We ran DFT-PBEsol on Rh2YbGe2 (I4/mmm) and found that its rise of the phonon-limited resistivity with temperature at 300 K is 0.36 % per K.

We ran DFT-r2SCAN on KSrNb2O6 (P4/mmm) and found that its net moment is 0.00 μB per atom.

When BeNH (Pmn2_1) is calculated with r2SCAN+rVV10, the volume is 8.2 Å³ per atom.

We ran r2SCAN, of the electrons alone on HfCuKS3 (Cmcm) and found that its refractive index is 2.556.

When MnTi2B2 (P4/mbm) is calculated with DFT-r2SCAN, the net moment is 0.00 μB per atom.

When Mo3VLiO12 (R3) is calculated with r2SCAN+rVV10, the volume is 11.6 Å³ per atom.

We ran DD-r2SCANH with spin-orbit coupling on orthorhombic perovskite MgGeO3 and found that its excess of the least direct gap over the band gap by DD-r2SCANH is 0.00 eV.

When IrBe2 (I4/mmm) is calculated with DFT-r2SCAN, the net moment is 0.00 μB per atom.